Calculated properties

According to rVV10, a free-standing 2D crystal of HfPtS3Se [#6] (1-layer slab) has an enthalpy of formation of -0.86 eV atom⁻¹. According to TM, SrCaMg8Ge6 [#139] (remark: doubtful: the cell isn't fully relaxed) has an enthalpy of formation of -0.38 eV atom⁻¹.